Q: What does PET-MAD-S 1.6 (machine-learned potential) give for V₂LaSi₂C (space group P4/mmm)?
A: The lowest zone-center optical phonon frequency (negative if imaginary) is 145.0 cm-1.

Task: estimate the PET-MAD-S 1.6 (machine-learned potential) result for Nb₃Ta₁₀ (space group P1̄).
Answer: lowest zone-center optical phonon frequency (negative if imaginary) 66.63 cm-1

Task: estimate the PET-MAD-S 1.6 (machine-learned potential) result for Ga₅P₃Se₃ (space group Pmm2).
Answer: lowest zone-center optical phonon frequency (negative if imaginary) 51.44 cm-1

Task: estimate the SevenNet-l3i5 (machine-learned potential) result for PdIr₅ (space group Cmmm).
Answer: lowest zone-center optical phonon frequency (negative if imaginary) 68.50 cm-1

Q: What does PET-OMat-S (machine-learned potential) give for Cu₅Co₂ (space group R3̄m)?
A: The lowest zone-center optical phonon frequency (negative if imaginary) is 49.38 cm-1.

Task: estimate the SevenNet-0 (machine-learned potential) result for NaSeO₂F (space group P2₁/m).
Answer: lowest zone-center optical phonon frequency (negative if imaginary) 26.36 cm-1

Task: estimate the rVV10 result for C₇H₁₀O₅ (space group P2₁).
Answer: lowest zone-center optical phonon frequency (negative if imaginary) 49.18 cm-1

Q: What does PET-OMat-S (machine-learned potential) give for Ti₂PdTe₄ (space group C2/m)?
A: The lowest zone-center optical phonon frequency (negative if imaginary) is 65.10 cm-1.

Task: estimate the HSE result for NiErAs (space group F4̄3m).
Answer: lowest zone-center optical phonon frequency (negative if imaginary) 177.9 cm-1

Task: estimate the PET-OMat-S (machine-learned potential) result for Ga₂ZnCuY₄ (space group R3̄m).
Answer: lowest zone-center optical phonon frequency (negative if imaginary) 57.22 cm-1

Q: What does PET-OMAD-S (machine-learned potential) give for CdLiBN₂ (space group I4̄m2)?
A: The lowest zone-center optical phonon frequency (negative if imaginary) is 148.5 cm-1.

Task: estimate the PET-MAD-S 1.6 (machine-learned potential) result for Na₂Se₅ (space group C2/m).
Answer: lowest zone-center optical phonon frequency (negative if imaginary) -32.86 cm-1

Task: estimate the PET-OMat-S (machine-learned potential) result for CoNi2Ge (space group P4/mmm).
Answer: lowest zone-center optical phonon frequency (negative if imaginary) 165.1 cm-1

Task: estimate the DFT-LDA result for Hg₂PoTe (space group P4/mmm) (uniaxially strained by +3% along [110], zero transverse strain).
Answer: lowest zone-center optical phonon frequency (negative if imaginary) 14.41 cm-1

Q: What does MACE-MPA-0 (machine-learned potential) give for NiCu6Al (space group P4/mmm)?
A: The lowest zone-center optical phonon frequency (negative if imaginary) is 126.2 cm-1.

Task: estimate the HSE result for AlAg₂AuSc₄ (space group R3̄m).
Answer: lowest zone-center optical phonon frequency (negative if imaginary) 44.76 cm-1